Calculated properties

Within r²SCAN, an O atom (bonded to 2 In and 1 Ga; 3.05 Å from the defect) at interstitial H (charge +1; as a hydroxyl; nearest metals In at 2.7 Å, In at 2.7 Å, In at 2.8 Å, In at 3.2 Å and Ga at 3.4 Å) in a-In–Ga–Zn–O with cation ratio In:Ga:Zn = 2:1:1 (remark: such values missed their lab check; a learned potential made the glass) is found to have a C_Q (e²qQ/h) of ¹⁷O of 4.14 MHz and an EFG asymmetry parameter η of 0.75.

An O atom (bonded to 3 Ga; 2.42 Å from the defect) at an O vacancy holding two H (charge 0; as two H on metals; the missing O was bonded to 1 In, 1 Ga and 1 Zn; nearest metals Zn at 2.6 Å, In at 2.6 Å, Ga at 2.7 Å, Zn at 2.9 Å and Zn at 3.2 Å) in a-InGaZnO4 at a low density of 5.53 g/cm³ was studied in HSE06 on r²SCAN geometries (remark: such values missed their lab check; a learned potential made the glass; the sign means little, as η is near 1), where its C_Q (e²qQ/h) of ¹⁷O equals 4.72 MHz.

An O atom (neighbours Zn at 2.02 Å (which has 4 O), Zn at 2.06 Å (4 O), Zn at 2.08 Å (4 O), In at 2.13 Å (5 O); 2.32 Å from the defect) at an O vacancy (charge +2; the missing O was bonded to 3 In and 2 Zn; nearest metals Zn at 2.2 Å, In at 2.4 Å, In at 2.4 Å, Zn at 2.4 Å and In at 2.6 Å) in In-Zn-O in the amorphous phase (In:Zn at. ratio 1:2) was studied in HSE06 on r²SCAN geometries (remark: such values missed their lab check; a learned potential made the glass), where its C_Q (e²qQ/h) of ¹⁷O equals 3.64 MHz and its EFG asymmetry parameter η equals 0.41.

An O atom (bonded to 2 Ga and 1 Zn; 2.75 Å from the defect) (the higher in coupling of 2 such) at interstitial H (charge -1; as H on metal; nearest metals Ga at 1.6 Å, Zn at 1.8 Å, Ga at 2.9 Å, Ga at 3.2 Å and Zn at 3.2 Å) in amorphous Ga-Zn oxide (Ga:Zn = 2:1) was studied in r²SCAN (remark: such values missed their lab check; a learned potential made the glass; usually not the lowest form at this charge; includes a lasting rearrangement of the glass), where its C_Q (e²qQ/h) of ¹⁷O equals 5.57 MHz and its EFG asymmetry parameter η equals 0.75.

Within LAK on r²SCAN geometries, an O atom (bonded to 1 In, 1 Ga and 2 Zn at 1.87 to 2.15 Å) in a-In–Ga–Zn–O with cation ratio In:Ga:Zn = 2:1:3 (defect-free, quenched sample 2) (remark: such values missed their lab check; a learned potential made the glass) is found to have a C_Q (e²qQ/h) of ¹⁷O of 2.08 MHz.

Within r²SCAN, an O atom (bonded to 2 In and 1 Ga; 3.85 Å from the defect) at interstitial H (charge -1; as H on metal; nearest metals In at 1.8 Å, Ga at 2.0 Å, Ga at 2.6 Å, Zn at 2.8 Å and In at 3.4 Å) in a-In–Ga–Zn–O with cation ratio In:Ga:Zn = 5:1:3 (remark: such values missed their lab check; a learned potential made the glass; usually not the lowest form at this charge) is found to have a C_Q (e²qQ/h) of ¹⁷O of 5.41 MHz and an EFG asymmetry parameter η of 0.33.

Within HSE06 on r²SCAN geometries, an O atom (bonded to 2 Ga and 1 Zn; 3.09 Å from the defect) at interstitial H (charge -1; as a hydroxyl; nearest metals Zn at 2.5 Å, In at 2.7 Å, Ga at 2.7 Å, Ga at 2.9 Å and Ga at 3.0 Å) in a-In–Ga–Zn–O with cation ratio In:Ga:Zn = 2:1:2 (remark: such values missed their lab check; a learned potential made the glass; it may ionize in a larger cell; metals trap two of the electrons, and in HSE06 such forms are almost never as stable as charge +1; includes a lasting rearrangement of the glass) is found to have a C_Q (e²qQ/h) of ¹⁷O of 4.73 MHz.

Within r²SCAN, an O atom (bonded to 4 In at 2.05 to 2.25 Å) in a-In–Ga–Zn–O with cation ratio In:Ga:Zn = 4:1:1 (defect-free, quenched sample 4) (remark: such values missed their lab check; a learned potential made the glass) is found to have a C_Q (e²qQ/h) of ¹⁷O of -2.06 MHz and an EFG asymmetry parameter η of 0.58.

Within HSE06 on r²SCAN geometries, an O atom (bonded to 3 Zn; 2.95 Å from the defect) at interstitial H (charge -1; as a hydroxyl; nearest metals Zn at 2.4 Å, Ga at 2.4 Å, Zn at 2.4 Å, Zn at 2.7 Å and Zn at 2.7 Å) in Ga-Zn-O in the amorphous phase (Ga:Zn at. ratio 1:2) (remark: such values missed their lab check; a learned potential made the glass; metals trap two of the electrons, and in HSE06 such forms are almost never as stable as charge +1) is found to have a C_Q (e²qQ/h) of ¹⁷O of 5.30 MHz.

An O atom (bonded to 2 In and 2 Zn at 1.97 to 2.18 Å) in In-Zn-O in the amorphous phase (In:Zn at. ratio 1:1) (defect-free, quenched sample 1) was studied in LAK on r²SCAN geometries (remark: such values missed their lab check; a learned potential made the glass), where its C_Q (e²qQ/h) of ¹⁷O equals -1.31 MHz.

An O atom (bonded to 2 In and 2 Zn at 1.93 to 2.20 Å) in a-In–Ga–Zn–O with cation ratio In:Ga:Zn = 4:2:3 (defect-free, quenched sample 6) was studied in r²SCAN with semicore states (remark: such values missed their lab check; a learned potential made the glass), where its C_Q (e²qQ/h) of ¹⁷O equals -1.20 MHz.

An O atom (bonded to 1 In and 2 Ga at 1.84 to 2.08 Å) in a-In–Ga–Zn–O with cation ratio In:Ga:Zn = 1:2:1 (defect-free, quenched sample 3) was studied in LAK on r²SCAN geometries (remark: such values missed their lab check; a learned potential made the glass), where its C_Q (e²qQ/h) of ¹⁷O equals 6.27 MHz.

Within r²SCAN, an O atom (bonded to 4 Zn; 2.81 Å from the defect) at an O vacancy holding one H (charge +1; as H on metal; the missing O was bonded to 4 Zn; nearest metals Zn at 1.7 Å, Zn at 2.1 Å, Zn at 2.7 Å, Zn at 2.7 Å and Ga at 3.2 Å) in Ga-Zn-O in the amorphous phase (Ga:Zn at. ratio 1:5) (remark: such values missed their lab check; a learned potential made the glass) is found to have a C_Q (e²qQ/h) of ¹⁷O of 4.92 MHz and an EFG asymmetry parameter η of 0.06.

An O atom (bonded to 2 In and 2 Zn; 2.90 Å from the defect) at interstitial H (charge -1; as H on metal; nearest metals In at 1.7 Å, Ga at 2.5 Å, Ga at 2.6 Å, Zn at 3.2 Å and Ga at 3.3 Å) in amorphous In-Ga-Zn oxide (In:Ga:Zn = 2:2:1) was studied in r²SCAN (remark: such values missed their lab check; a learned potential made the glass; usually not the lowest form at this charge; includes a lasting rearrangement of the glass), where its C_Q (e²qQ/h) of ¹⁷O equals 1.12 MHz and its EFG asymmetry parameter η equals 0.80.

An O atom (bonded to 3 Ga; 2.38 Å from the defect) at interstitial H (charge -1; as H on metal; nearest metals Ga at 1.5 Å, Ga at 2.8 Å, Ga at 3.1 Å, Ga at 3.3 Å and In at 3.4 Å) in amorphous In-Ga oxide (In:Ga = 1:5) was studied in HSE06 on r²SCAN geometries (remark: such values missed their lab check; a learned potential made the glass; usually not the lowest form at this charge), where its C_Q (e²qQ/h) of ¹⁷O equals 6.29 MHz.

An O atom (bonded to 1 In, 1 Ga and 2 Zn at 1.88 to 2.28 Å) in a-In–Ga–Zn–O with cation ratio In:Ga:Zn = 2:3:1 (defect-free, quenched sample 1) was studied in HSE06 on r²SCAN geometries (remark: such values missed their lab check; a learned potential made the glass), where its C_Q (e²qQ/h) of ¹⁷O equals 4.41 MHz.

An O atom (bonded to 3 In at 2.12 to 2.15 Å) in amorphous In-Ga-Zn oxide (In:Ga:Zn = 10:1:1) (defect-free, quenched sample 4) was studied in HSE06 on r²SCAN geometries (remark: such values missed their lab check; a learned potential made the glass), where its C_Q (e²qQ/h) of ¹⁷O equals 5.55 MHz.

Within r²SCAN, an O atom (bonded to 3 In and 1 Ga at 1.87 to 2.45 Å) in In-Ga-O in the amorphous phase (In:Ga at. ratio 3:1) (defect-free, quenched sample 2) (remark: such values missed their lab check; a learned potential made the glass) is found to have a C_Q (e²qQ/h) of ¹⁷O of 2.54 MHz and an EFG asymmetry parameter η of 0.74.

Within r²SCAN, an O atom (bonded to 2 Ga and 1 Zn; 3.42 Å from the defect) at interstitial H (charge -1; as a hydroxyl; nearest metals Ga at 2.4 Å, Ga at 2.6 Å, Ga at 2.6 Å, Ga at 2.8 Å and Zn at 2.8 Å) in amorphous Ga-Zn oxide (Ga:Zn = 5:1) (remark: such values missed their lab check; a learned potential made the glass; it may ionize in a larger cell; metals trap two of the electrons, and in HSE06 such forms are almost never as stable as charge +1; includes a lasting rearrangement of the glass) is found to have a C_Q (e²qQ/h) of ¹⁷O of 5.09 MHz and an EFG asymmetry parameter η of 0.57.

An O atom (bonded to 1 Ga and 2 Zn; 3.30 Å from the defect) at an O vacancy (charge 0; the missing O was bonded to 2 In and 2 Zn; nearest metals In at 1.8 Å, In at 2.2 Å, Zn at 2.4 Å, Zn at 3.0 Å and Zn at 3.4 Å) in amorphous In-Ga-Zn oxide (In:Ga:Zn = 1:1:4) was studied in LAK on r²SCAN geometries (remark: such values missed their lab check; a learned potential made the glass; it may ionize in a larger cell), where its C_Q (e²qQ/h) of ¹⁷O equals 2.63 MHz.

Within HSE06 on r²SCAN geometries, an O atom (of a hydroxyl; neighbours Zn at 2.00 Å (which has 4 O), Zn at 2.12 Å (5 O), Zn at 2.19 Å (5 O); H at 0.990 Å; 0.99 Å from the defect) at interstitial H (charge +1; as a hydroxyl; nearest metals Zn at 2.4 Å, Zn at 2.5 Å, Zn at 2.6 Å, Zn at 2.8 Å and Zn at 2.9 Å) in amorphous In-Ga-Zn oxide (In:Ga:Zn = 1:3:6) (remark: such values missed their lab check; a learned potential made the glass; includes a lasting rearrangement of the glass) is found to have a C_Q (e²qQ/h) of ¹⁷O of -4.48 MHz and an EFG asymmetry parameter η of 0.04.

An O atom (bonded to 1 In and 3 Zn; 2.92 Å from the defect) at an O vacancy holding two H (charge 0; as two H on metals; the missing O was bonded to 3 In; nearest metals In at 2.0 Å, In at 2.2 Å, In at 2.5 Å, Zn at 2.6 Å and In at 3.6 Å) in amorphous In-Ga-Zn oxide (In:Ga:Zn = 3:1:1) was studied in LAK on r²SCAN geometries (remark: such values missed their lab check; a learned potential made the glass), where its C_Q (e²qQ/h) of ¹⁷O equals 3.63 MHz.

Within LAK on r²SCAN geometries, an O atom (bonded to 1 In and 2 Ga; 2.82 Å from the defect) at interstitial H (charge +1; as a hydroxyl; nearest metals Ga at 2.3 Å, Zn at 2.4 Å, Ga at 2.7 Å, Zn at 2.9 Å and Ga at 3.6 Å) in a-In–Ga–Zn–O with cation ratio In:Ga:Zn = 1:1:2 (remark: such values missed their lab check; a learned potential made the glass) is found to have a C_Q (e²qQ/h) of ¹⁷O of 4.54 MHz.

An O atom (bonded to 1 In and 3 Zn; 3.10 Å from the defect) at an O vacancy holding two H (charge +2; as one H on metal and a hydroxyl; the missing O was bonded to 2 In and 1 Ga; nearest metals Ga at 1.7 Å, In at 2.1 Å, Zn at 3.2 Å, In at 3.3 Å and Zn at 3.4 Å) in a-In–Ga–Zn–O with cation ratio In:Ga:Zn = 5:1:6 was studied in LAK on r²SCAN geometries (remark: such values missed their lab check; a learned potential made the glass), where its C_Q (e²qQ/h) of ¹⁷O equals 3.58 MHz.